Calculated properties

formula  case  method  remark  result
gallium zinc oxide (amorphous, 2 Ga per 1 Zn)  O atom (bonded to 2 Ga and 1 Zn; 1.74 Å from the defect) at interstitial H (charge -1; as a hydroxyl; nearest metals Zn at 2.4 Å, Ga at 2.4 Å, Ga at 2.4 Å, Zn at 2.5 Å and Ga at 2.6 Å)  r²SCAN  not checked against measurements; a learned potential made the glass; metals trap two of the electrons; includes a lasting rearrangement of the glass; without the cell's charged background, about 0.2 eV higher per unit of positive charge; with the core hole its sign may differ  initial-state oxygen 1s core-electron binding energy minus its mean value in the film without defects 0.13 eV; initial-state contribution to the O 1s binding energy shift, referenced to the same atom with no defect present 0.37 eV
amorphous In-Ga-Zn-O (In:Ga:Zn = 2:1:1)  O atom (bonded to 2 In, 1 Ga and 1 Zn; to 3 In, 1 Ga and 1 Zn without the defect; 2.70 Å from the defect) at an O vacancy holding two H (charge 0; as two H on metals; the missing O was bonded to 1 In, 2 Ga and 1 Zn; nearest metals Ga at 1.7 Å, Zn at 1.8 Å, In at 2.2 Å, Ga at 3.1 Å and In at 3.7 Å)  r²SCAN  not checked against measurements; a learned potential made the glass; with the core hole its sign may differ  initial-state oxygen 1s core-electron binding energy minus its mean value in the film without defects 0.10 eV; initial-state contribution to the O 1s binding energy shift, referenced to the same atom with no defect present -0.53 eV
gallium zinc oxide (amorphous, 1 Ga per 1 Zn)  O atom (bonded to 2 Ga and 1 Zn; 2.73 Å from the defect) at interstitial H (charge -1; as H on metal; nearest metals Zn at 1.7 Å, Zn at 1.8 Å, Ga at 3.0 Å, Ga at 3.1 Å and Ga at 3.1 Å)  r²SCAN  not checked against measurements; a learned potential made the glass; usually not the lowest form at this charge; without the cell's charged background, about 0.2 eV higher per unit of positive charge; with the core hole its sign may differ  initial-state oxygen 1s core-electron binding energy minus its mean value in the film without defects -0.08 eV; initial-state contribution to the O 1s binding energy shift, referenced to the same atom with no defect present -0.26 eV
amorphous Ga-Zn oxide (Ga:Zn = 1:5)  O atom (bonded to 1 Ga and 2 Zn; 3.41 Å from the defect) at interstitial H (charge +1; as a hydroxyl; nearest metals Zn at 2.5 Å, Zn at 2.5 Å, Zn at 2.6 Å, Zn at 2.8 Å and Zn at 2.9 Å)  r²SCAN  not checked against measurements; a learned potential made the glass; includes a lasting rearrangement of the glass; without the cell's charged background, about 0.2 eV higher per unit of positive charge; with the core hole its sign may differ  initial-state oxygen 1s core-electron binding energy minus its mean value in the film without defects -0.20 eV; initial-state contribution to the O 1s binding energy shift, referenced to the same atom with no defect present -0.09 eV
indium gallium oxide (amorphous, 1 In per 2 Ga)  O atom (neighbours Ga at 1.88 Å (which has 4 O), Ga at 1.93 Å (4 O), In at 2.12 Å (6 O); 2.1 Å from the defect) at an O vacancy (charge +2; the missing O was bonded to 3 In and 1 Ga; nearest metals Ga at 2.3 Å, In at 2.3 Å, In at 2.4 Å, In at 2.7 Å and Ga at 2.9 Å)  r²SCAN  not checked against measurements; a learned potential made the glass; without the cell's charged background, about 0.2 eV higher per unit of positive charge; with the core hole its sign may differ  initial-state oxygen 1s core-electron binding energy minus its mean value in the film without defects 0.66 eV; initial-state contribution to the O 1s binding energy shift, referenced to the same atom with no defect present 0.77 eV
amorphous In-Zn oxide (In:Zn = 1:1)  O atom (neighbours Zn at 1.92 Å (which has 4 O), In at 2.10 Å (5 O), In at 2.25 Å (7 O)), defect-free, quenched sample 7  r²SCAN  not checked against measurements; a learned potential made the glass  initial-state oxygen 1s core-electron binding energy minus its mean value in the film without defects -0.14 eV
amorphous Ga2O3  O atom (bonded to 3 Ga; 2.41 Å from the defect) at an O vacancy holding one H (charge -1; as H on metal; the missing O was bonded to 3 Ga; nearest metals Ga at 1.5 Å, Ga at 1.7 Å, Ga at 2.0 Å, Ga at 3.1 Å and Ga at 3.3 Å)  r²SCAN  not checked against measurements; a learned potential made the glass; metals trap two of the electrons; without the cell's charged background, about 0.2 eV higher per unit of positive charge; with the core hole its sign may differ  initial-state oxygen 1s core-electron binding energy minus its mean value in the film without defects -0.34 eV; initial-state contribution to the O 1s binding energy shift, referenced to the same atom with no defect present 0.00 eV
amorphous In-Ga-Zn oxide (In:Ga:Zn = 2:1:3)  O atom (bonded to 1 In, 1 Ga and 1 Zn; 3.70 Å from the defect) at interstitial H (charge -1; as a hydroxyl; nearest metals Zn at 2.5 Å, Zn at 2.6 Å, In at 2.8 Å, Ga at 3.0 Å and In at 3.2 Å)  r²SCAN  not checked against measurements; a learned potential made the glass; it may ionize in a larger cell; metals trap two of the electrons, and in HSE06 such forms are almost never as stable as charge +1; includes a lasting rearrangement of the glass; without the cell's charged background, about 0.2 eV higher per unit of positive charge; with the core hole its sign may differ  initial-state oxygen 1s core-electron binding energy minus its mean value in the film without defects 0.18 eV; initial-state contribution to the O 1s binding energy shift, referenced to the same atom with no defect present -0.01 eV
amorphous In-Ga-Zn-O (In:Ga:Zn = 1:3:2)  O atom (bonded to 2 Ga and 2 Zn; to 1 Ga and 2 Zn without the defect; 3.21 Å from the defect) at an O vacancy (charge 0; the missing O was bonded to 2 Ga and 2 Zn; nearest metals Zn at 1.5 Å, Ga at 1.5 Å, Zn at 2.3 Å, Ga at 2.3 Å and Ga at 3.5 Å)  r²SCAN  not checked against measurements; a learned potential made the glass; with the core hole its sign may differ  initial-state oxygen 1s core-electron binding energy minus its mean value in the film without defects 0.22 eV; initial-state contribution to the O 1s binding energy shift, referenced to the same atom with no defect present -0.07 eV
amorphous In-Ga-Zn-O (In:Ga:Zn = 1:3:6)  O atom (neighbours Ga at 1.94 Å (which has 4 O), Zn at 1.96 Å (4 O), Zn at 1.97 Å (4 O), Zn at 2.01 Å (3 O); 2.57 Å from the defect) at an O vacancy (charge +2; the missing O was bonded to 4 Zn; nearest metals Zn at 2.4 Å, Zn at 2.8 Å, Zn at 3.0 Å, Zn at 3.1 Å and Ga at 3.6 Å)  r²SCAN  not checked against measurements; a learned potential made the glass; includes a lasting rearrangement of the glass; without the cell's charged background, about 0.2 eV higher per unit of positive charge; with the core hole its sign may differ  initial-state oxygen 1s core-electron binding energy minus its mean value in the film without defects 0.84 eV; initial-state contribution to the O 1s binding energy shift, referenced to the same atom with no defect present 0.57 eV
amorphous HfO2 on amorphous InGaZn4O7  model's only O atom bonded to two Hf, one In and one Zn in the amorphous HfO2 in a stack  PBEsol on HSE06 geometries  atoms' shifts narrowly missed their lab check; one small model of the interface  initial-state ΔEB(O 1s) relative to the mean EB inside amorphous HfO2 0.43 eV
amorphous InGaZnO4 of low density (4.75 g/cm³)  O atom (bonded to 1 Ga and 2 Zn; 3.98 Å from the defect) at interstitial H (charge -1; as a hydroxyl; nearest metals In at 2.5 Å, Zn at 2.7 Å, Zn at 2.7 Å, In at 3.6 Å and Ga at 3.6 Å)  r²SCAN  not checked against measurements; a learned potential made the glass; metals trap two of the electrons, and in HSE06 such forms are almost never as stable as charge +1; without the cell's charged background, about 0.2 eV higher per unit of positive charge; with the core hole its sign may differ  initial-state oxygen 1s core-electron binding energy minus its mean value in the film without defects -0.19 eV; initial-state contribution to the O 1s binding energy shift, referenced to the same atom with no defect present -0.17 eV
indium zinc oxide (amorphous, 5 In per 1 Zn)  O atom (bonded to 4 In; 3.81 Å from the defect) at interstitial H (charge +1; as a hydroxyl; nearest metals Zn at 2.3 Å, In at 2.4 Å, In at 2.4 Å, In at 2.6 Å and In at 3.7 Å)  r²SCAN  not checked against measurements; a learned potential made the glass; without the cell's charged background, about 0.2 eV higher per unit of positive charge; with the core hole its sign may differ  initial-state oxygen 1s core-electron binding energy minus its mean value in the film without defects 0.08 eV; initial-state contribution to the O 1s binding energy shift, referenced to the same atom with no defect present 0.17 eV
amorphous In-Ga-Zn-O (In:Ga:Zn = 3:1:1)  O atom (bonded to 3 In; 3.93 Å from the defect) at interstitial H (charge -1; as a hydroxyl; nearest metals In at 2.6 Å, Zn at 2.8 Å, In at 2.8 Å, In at 2.9 Å and In at 3.0 Å)  r²SCAN  not checked against measurements; a learned potential made the glass; it may ionize in a larger cell; metals trap two of the electrons, and in HSE06 such forms are almost never as stable as charge +1; includes a lasting rearrangement of the glass; without the cell's charged background, about 0.2 eV higher per unit of positive charge; with the core hole its sign may differ  initial-state oxygen 1s core-electron binding energy minus its mean value in the film without defects -0.96 eV; initial-state contribution to the O 1s binding energy shift, referenced to the same atom with no defect present -0.38 eV
amorphous In-Zn oxide (In:Zn = 1:3)  O atom (bonded to 1 In and 3 Zn; 3.20 Å from the defect) at an O vacancy (charge 0; the missing O was bonded to 1 In and 3 Zn; nearest metals Zn at 1.8 Å, Zn at 1.9 Å, In at 2.2 Å, Zn at 2.8 Å and Zn at 3.4 Å)  r²SCAN  not checked against measurements; a learned potential made the glass; with the core hole its sign may differ  initial-state oxygen 1s core-electron binding energy minus its mean value in the film without defects 0.39 eV; initial-state contribution to the O 1s binding energy shift, referenced to the same atom with no defect present 0.14 eV
indium gallium oxide (amorphous, 1 In per 1 Ga)  O atom (bonded to 3 In and 1 Ga; 3.95 Å from the defect) at an O vacancy holding one H (charge +1; as H on metal; the missing O was bonded to 1 In and 2 Ga; nearest metals Ga at 1.9 Å, In at 2.2 Å, Ga at 2.4 Å, Ga at 2.9 Å and Ga at 3.5 Å)  r²SCAN  not checked against measurements; a learned potential made the glass; without the cell's charged background, about 0.2 eV higher per unit of positive charge; with the core hole its sign may differ  initial-state oxygen 1s core-electron binding energy minus its mean value in the film without defects 0.45 eV; initial-state contribution to the O 1s binding energy shift, referenced to the same atom with no defect present 0.40 eV
amorphous In-Ga-Zn-O (In:Ga:Zn = 3:2:1)  O atom (neighbours In at 2.02 Å (which has 4 O), In at 2.07 Å (5 O), In at 2.19 Å (5 O); 2.58 Å from the defect) at an O vacancy (charge +2; the missing O was bonded to 4 In; nearest metals In at 2.3 Å, In at 2.5 Å, In at 2.6 Å, In at 2.9 Å and In at 3.2 Å)  r²SCAN  not checked against measurements; a learned potential made the glass; without the cell's charged background, about 0.2 eV higher per unit of positive charge; with the core hole its sign may differ  initial-state oxygen 1s core-electron binding energy minus its mean value in the film without defects 0.66 eV; initial-state contribution to the O 1s binding energy shift, referenced to the same atom with no defect present 1.14 eV
amorphous In-Ga-Zn oxide (In:Ga:Zn = 2:1:2)  O atom (bonded to 4 Zn; 3.68 Å from the defect) at an O vacancy holding two H (charge +2; as one H on metal and a hydroxyl; the missing O was bonded to 3 In and 1 Zn; nearest metals Zn at 1.9 Å, In at 2.1 Å, In at 2.2 Å, Ga at 3.7 Å and In at 3.8 Å)  r²SCAN  not checked against measurements; a learned potential made the glass; without the cell's charged background, about 0.2 eV higher per unit of positive charge; with the core hole its sign may differ  initial-state oxygen 1s core-electron binding energy minus its mean value in the film without defects 0.24 eV; initial-state contribution to the O 1s binding energy shift, referenced to the same atom with no defect present -0.04 eV
amorphous In-Ga-Zn-O (In:Ga:Zn = 1:4:1)  O atom (bonded to 2 Ga and 1 Zn; 3.27 Å from the defect) at an O vacancy (charge 0; the missing O was bonded to 1 In, 2 Ga and 1 Zn; nearest metals Ga at 1.5 Å, Zn at 1.7 Å, Ga at 2.3 Å, In at 2.3 Å and Ga at 3.5 Å)  r²SCAN  not checked against measurements; a learned potential made the glass; with the core hole its sign may differ  initial-state oxygen 1s core-electron binding energy minus its mean value in the film without defects -0.50 eV; initial-state contribution to the O 1s binding energy shift, referenced to the same atom with no defect present -0.11 eV
gallium zinc oxide (amorphous, 5 Ga per 1 Zn)  O atom (bonded to 2 Ga and 1 Zn; 2.80 Å from the defect) at an O vacancy (charge 0; the missing O was bonded to 3 Ga; nearest metals Ga at 1.5 Å, Ga at 1.6 Å, Ga at 2.2 Å, Ga at 3.1 Å and Zn at 3.5 Å)  r²SCAN  not checked against measurements; a learned potential made the glass; with the core hole its sign may differ  initial-state oxygen 1s core-electron binding energy minus its mean value in the film without defects -0.72 eV; initial-state contribution to the O 1s binding energy shift, referenced to the same atom with no defect present -0.21 eV
amorphous In-Ga-Zn-O (In:Ga:Zn = 2:3:1)  O atom (bonded to 1 In and 2 Ga; 1.66 Å from the defect) at an O vacancy with one H 5.5 Å away (charge +1; as H on metal; the missing O was bonded to 1 In and 2 Ga; the metals nearest to the vacant site are Ga at 1.8 Å, Ga at 2.1 Å, In at 2.3 Å, Ga at 2.8 Å and Ga at 3.3 Å)  r²SCAN  not checked against measurements; a learned potential made the glass; without the cell's charged background, about 0.2 eV higher per unit of positive charge; with the core hole its sign may differ  initial-state oxygen 1s core-electron binding energy minus its mean value in the film without defects 0.00 eV; initial-state contribution to the O 1s binding energy shift, referenced to the same atom with no defect present 0.49 eV
amorphous In-Ga-Zn oxide (In:Ga:Zn = 1:2:1)  O atom (bonded to 1 In, 1 Ga and 1 Zn; 3.27 Å from the defect) at an O vacancy (charge +2; the missing O was bonded to 2 Ga and 2 Zn; nearest metals Ga at 2.1 Å, Zn at 2.2 Å, Zn at 2.5 Å, Ga at 2.6 Å and Ga at 3.4 Å)  r²SCAN  not checked against measurements; a learned potential made the glass; without the cell's charged background, about 0.2 eV higher per unit of positive charge; with the core hole its sign may differ  initial-state oxygen 1s core-electron binding energy minus its mean value in the film without defects 0.04 eV; initial-state contribution to the O 1s binding energy shift, referenced to the same atom with no defect present 0.31 eV
amorphous In-Zn oxide (In:Zn = 1:2)  O atom (bonded to 4 Zn; 3.16 Å from the defect) at interstitial H (charge -1; as a hydroxyl; nearest metals In at 2.4 Å, Zn at 2.5 Å, Zn at 2.5 Å, In at 2.6 Å and Zn at 3.4 Å)  r²SCAN  not checked against measurements; a learned potential made the glass; it may ionize in a larger cell; metals trap two of the electrons, and in HSE06 such forms are almost never as stable as charge +1; without the cell's charged background, about 0.2 eV higher per unit of positive charge; with the core hole its sign may differ  initial-state oxygen 1s core-electron binding energy minus its mean value in the film without defects 0.28 eV; initial-state contribution to the O 1s binding energy shift, referenced to the same atom with no defect present 0.08 eV
indium gallium oxide (amorphous, 1 In per 5 Ga)  O atom (bonded to 3 Ga; 2.98 Å from the defect) at an O vacancy (charge 0; the missing O was bonded to 1 In and 2 Ga; nearest metals Ga at 1.5 Å, Ga at 1.7 Å, In at 2.2 Å, Ga at 3.5 Å and Ga at 3.6 Å)  r²SCAN  not checked against measurements; a learned potential made the glass; with the core hole its sign may differ  initial-state oxygen 1s core-electron binding energy minus its mean value in the film without defects -0.27 eV; initial-state contribution to the O 1s binding energy shift, referenced to the same atom with no defect present 0.08 eV